First-principles data

Task: estimate the vdW-DF2 result for In7Ag (space group No. 187) (remark: doubtful: it includes the strain energy of another functional's geometry).
Answer: alloy formation energy referenced to the P63/mmc phases of silver and indium 36.28 meV per atom